Simulation summary

When PtOF$_{2}$ (Pca2$_{1}$, no. 29) is calculated with HSE06+D3, the calculated smallest direct gap is 2.426 eV.